| crystal | space group | functional | elastic Debye temperature [K] |
|---|---|---|---|
| Au1 Ir2 La2 | P2/m | DFT (r2SCAN) | 152.7 |